First-principles data

LAK on r²SCAN geometries gives an O atom (bonded to 2 Ga and 2 Zn; 2.97 Å from the defect) at an O vacancy holding one H (charge +1; as H on metal; the missing O was bonded to 2 Ga and 2 Zn; nearest metals Zn at 1.8 Å, Ga at 1.9 Å, Ga at 2.4 Å, Zn at 2.4 Å and Ga at 3.5 Å) in amorphous InGaZnO_x (In/Ga/Zn molar ratio 1/3/6) (remark: such values missed their lab check; a learned potential made the glass) a C_Q (e²qQ/h) of ¹⁷O of -2.21 MHz.

optB88-vdW//rev-vdW-DF2 gives the surface reaction CH2CO_ads → CH2_ads + CO_ads over Rh(100) (remark: not checked against measurements) a ΔE_rxn (species adsorbed separately) of -0.32 eV.

r2SCAN predicts that an O atom (bonded to 2 In and 2 Zn; to 2 In and 3 Zn without the defect; 2.38 Å from the defect) at interstitial H (charge -1; as a hydroxyl; nearest metals Zn at 2.5 Å, Zn at 2.6 Å, Zn at 2.7 Å, Zn at 2.8 Å and Zn at 2.9 Å) in amorphous In-Zn oxide (In:Zn = 1:2) (remark: such values missed their lab check; a learned potential made the glass; it may ionize in a larger cell; metals trap two of the electrons, and in HSE06 such forms are almost never as stable as charge +1; includes a lasting rearrangement of the glass) has a C_Q (e²qQ/h) of ¹⁷O of -3.40 MHz and an asymmetry parameter of the nuclear quadrupole interaction of 0.68.

HSE06 predicts that an Y dopant on a Ge site in alpha-quartz GeO2 [P3_121] (charge +1, spin 1, about C1 symmetry, nucleus: O with 1 Ge at 1.78 Å, with the most spin) (remark: a lower, rearranged state exists; the ground state is unsure) has a net p-electron spin within the atom's projector augmented-wave sphere of 0.757 electrons.

LAK on r²SCAN geometries predicts that a Zn atom (bonded to 4 O at 1.89 to 2.09 Å) in amorphous InGaZnO_x (In/Ga/Zn molar ratio 3/1/1) (defect-free, quenched sample 6) (remark: such values missed their lab check; a learned potential made the glass) has a ⁶⁷Zn quadrupolar coupling constant C_Q of -25.7 MHz.

r²SCAN with semicore states predicts that an O atom (bonded to 1 In and 3 Ga at 1.93 to 2.25 Å) in amorphous In-Ga-Zn oxide (In:Ga:Zn = 1:4:1) (defect-free, quenched sample 5) (remark: such values missed their lab check; a learned potential made the glass) has a C_Q (e²qQ/h) of ¹⁷O of 3.47 MHz.

rev-vdW-DF2 predicts that Al(CH3)2Cp adsorbed on Al-terminated Ni2Al3(10-11) (remark: this method missed its lab check; an adsorbate's ring lies on the surface, and has nearly left its metal) has a formation energy (against Al(CH3)2Cp(g)) of -1.86 eV and a formation energy (reference species: Al(s), CH4(g), H2(g)) of 5.18 eV.

rev-vdW-DF2 gives the reaction AlH3* → AlH2* + H* on Al-terminated D023-ZrAl3(110) an Al–H distance in the transition state, breaking bond of 3.05 angstrom, a magnitude of the TS imaginary frequency with the slab atoms held fixed of 273 1/cm, a q_ads(TS), net Bader charge of -1.28 e and a zero-point energy correction to the forward activation energy of -0.07 eV.

harmonic transition-state theory on rev-vdW-DF2 predicts that the surface reaction CH3N(CH)CH_ads → CH3NCH_ads + CH_ads over Pt(111) (remark: this method missed its lab check on barriers) has a log10 of the rate constant of the forward reaction in s⁻¹ at 200 °C of 2.9, a log10 of the rate constant of the forward reaction in s⁻¹ at 300 °C of 4.9, a log10 of the rate constant of the forward reaction in s⁻¹ at 400 °C of 6.3 and a log10 of the reverse rate constant in s⁻¹ at 300 °C, per site at unit coverages of 0.1.

r2SCAN gives a Hf dopant on a Zr site complexed with a F interstitial defect in monoclinic ZrO2 (charge -1) a mean Bader charge on 2 O atoms at 1.5 Å from the defect centre of -1.29 e, a Q_Zr (Bader, single atom at r = 2.4 Å from the defect centre) of 2.67 e, a q_Bader(O) for one atom 2.5 Å from the defect center (lower of 2 distinct values at this distance) of -1.36 e, a partial charge q from Bader analysis of one O atom 2.5 Å away from the defect center, the higher in signed value of 2 types there of -1.30 e, a Q_Zr (Bader, single atom at r = 2.6 Å from the defect centre) of 2.68 e and a Q_O (Bader, single atom at r = 2.8 Å from the defect centre) of -1.34 e.

RPBE//r²SCAN+rVV10 predicts that the etch reaction NiF2(s) + NH3(g) → NiF2(NH3)(g) of NiF2 bulk phase [P42/mnm] (remark: only r2SCAN+rVV10 has a lab check's verdict) has an energy of the overall reaction per atom removed of 0.68 eV.

r²SCAN+rVV10 predicts that the reaction Zr(OiPr)3* + iPrOH(g) → Zr(OiPr)4* + H* (on O) at a top Zr atom (originally bonded to 6 O) on pristine monoclinic ZrO2(-111) (1.33 nm² cell) (remark: not checked against measurements; a state may be metastable; crowded by its periodic images; the last uptake includes an O atom's return to its site) has an energy of reaction for ligand uptake of -0.84 eV.

r2SCAN predicts that an O atom (bonded to 1 In, 2 Ga and 1 Zn; 2.85 Å from the defect) at an O vacancy holding one H (charge -1; as H on metal; the missing O was bonded to 2 In, 1 Ga and 1 Zn; nearest metals In at 1.8 Å, Zn at 1.9 Å, Ga at 2.3 Å, In at 2.6 Å and Zn at 3.0 Å) in a-InGaZnO4 (remark: such values missed their lab check; a learned potential made the glass; it may ionize in a larger cell; metals trap two of the electrons, and in HSE06 such forms are almost never as stable as charge +1) has a C_Q (e²qQ/h) of ¹⁷O of -2.80 MHz and an asymmetry parameter of the nuclear quadrupole interaction of 0.79.

PBEsol on rescaled r²SCAN geometries gives an additional B atom in a-TiSi (in one cell, at the highest saddle of the easiest endless path, with nearby atoms Si 1.97, Si 1.98, Ti 2.14, Ti 2.15, Ti 2.45 Å away, without zero-point energy) (remark: not checked against measurements; for H in metallic glasses such barriers are mostly above the measured ones; a learned potential made the glass) an effective permeation barrier per atom, relative to α-rhombohedral B of 1.24 eV and a diffusion barrier of 2.14 eV.

PBEsol predicts that Sb on Ge's site next to interstitial O in diamond-cubic Ge [Fd-3m] (at the measured lattice, charge +1, C1 symmetry, local vibrational mode: the highest of 2, an asymmetric Ge-O-Ge stretch) has a harmonic vibrational frequency (64-site supercell, single k-point) of 782 1/cm.

ωB97M-V/SMD//B3LYP-D4 gives Ge-N bond breaking at the oxidized surface of germanium nitride (modeled by the cluster GeF3-NH2) by an aqueous F⁻ etchant (3 further explicit waters, etchant at 1 mol/L, associative path) (remark: this method missed its lab check) an electronic energy of the fourth transition state relative to the separated reactants (Ge-F forms) of -117.0 kJ/mol, a ΔEel for separated reactants → Int4 (adduct) of -188.5 kJ mol⁻¹, a ΔEel(TS5, Ge–N cleavage) vs. separated reactants of -107.0 kJ mol⁻¹ and a product complex (PC) electronic energy relative to infinitely separated reactants of -177.6 kJ mol⁻¹.

r²SCAN molecular dynamics predicts that the recoil ejection of HfCl from the surface of amorphous HfO2 slab, bare before O was replaced by 2 Cl at 0.8 per nm² (kick along the outward normal to the group HfCl as a whole with ligands that it shared with its neighbours, which has 5 Hf-O and 1 Cl-Hf bonds to the surface and whose Hf lies 1.50 Å below the highest atom, 1.19 nm² cell at 0 K, one trajectory after a recoil of 20.46 eV, the departing fragment being the kicked atoms with any ligands that hung on them, less any that have broken away) (remark: a learned potential made the glass) has an E_kin,n of the outgoing fragment at 13.7 fs of 18.21 eV, an E_kin,n of the outgoing fragment at 25.08 fs of 15.87 eV, an E_kin,n of the outgoing fragment at 39.47 fs of 13.37 eV, an E_kin,n of the outgoing fragment at 53.89 fs of 11.50 eV, an E_kin,n of the outgoing fragment at 69.73 fs of 9.86 eV and an E_kin,n of the outgoing fragment at 89.2 fs of 6.58 eV.

DD-PBE0 on HSE06 geometries gives a Cr dopant on a Zn site in wurtzite ZnO [P6_3mc] (charge +1, spin 3/2, about Cs symmetry, nucleus: Zn with 4 O at 1.96 to 2.04 Å, 3.28 Å from the atom with the most spin, mean of 3 alike) a quadrupole coupling constant of ⁶⁷Zn of 11.0 MHz and a N↑ − N↓ in the atom's Voronoi cell of 0.003 electrons.

DD-PBE0 on HSE06 geometries predicts that substitutional Pt in C [Fd-3m] (charge -2, spin 1, about C3v symmetry, nucleus: Pt with 7 C at 1.89 to 2.52 Å, part of the defect and with the most spin) (remark: the ground state is unsure) has a N↑ − N↓ in the atom's Voronoi cell of 0.614 electrons.

PBE0-D3(BJ)/SMD//B3LYP-D4 gives the aqueous oxidation of the Si-B bond of SiH2(OH)-BH3⁻ (a cluster model of boron-doped silicon) by H2O2 with HCl (3 further explicit waters, etchant at 1 mol/L, its parts already together, one-step oxidation) (remark: this method missed its lab check; the change with temperature is unreliable; another of the molecules may react from a side branch more easily; a lower path may exist) a log10 of the pseudo-first-order Eyring rate constant per bond in s⁻¹ at 80 °C and 1 mol/L preassociated etchant of -2.4.

LC-ωPBE-D3(BJ)/SMD//B3LYP-D4 with no outer waters predicts that the formation of [Mo(C2H5O7P2)(OH)(H2O)3]⁻ and 2 H2O from aqueous [Mo(H2O)6]³⁺ and C2H4O7P2⁴⁻ (ligand, in any protonation state: 1-hydroxyethane-1,1-diphosphonate) (remark: the same calculation in ωB97M-V/SMD missed its lab check; the method's mean absolute error on like measurements is 10.4 log units) has a base-10 logarithm of the binding constant K at 25 °C of 48.7.

DD-PBE0 on HSE06 geometries gives an Os dopant on a Ti site in rutile (TiO2) (charge 0, spin 1, about D2h symmetry, nucleus: Ti with 6 O at 1.91 to 2.00 Å, 3.59 Å from the atom with the most spin, mean of 4 alike) (remark: hardly checked against measurements for such a metal) a ⁴⁷Ti Fermi contact term a_iso of -0.43 MHz and a dipolar hyperfine constant T for ⁴⁷Ti (A∥ = a_iso + 2T) of -0.34 MHz.

PBEsol on rescaled r²SCAN geometries predicts that brittle cleavage parallel to the (100) crystallographic plane of AlSb [F-43m] (cut between atomic planes 1.54 Å apart, with Al outermost on one side and Sb on the other) (remark: not checked against measurements) has a maximum traction under rigid separation (estimated at the r2SCAN peak-traction opening) of 19.0 GPa.

PBEsol ΔSCF on HSE06 geometries predicts that a Ge atom (bonded to 3 Ge at 2.53 to 2.62 Å; 0.0 Å from the defect's centre; 1.1 Å into the Ge from the interface) at a Ge dangling bond (backed by three Ge) (charge -1; 1.1 Å into the Ge from the interface) in a stack of GeO2 film on the Ge(001) substrate (remark: atoms' shifts narrowly missed their lab check; one small model of the interface) has a Ge 2p CLS vs. the average BE inside defect-free Ge of -0.77 eV, a germanium 2p chemical shift excluding final-state screening, referred to the average photoemission line inside the Ge without the defect of -0.76 eV and a screening contribution to the Ge 2p binding-energy shift with respect to the average inside the germanium without the defect of -0.01 eV.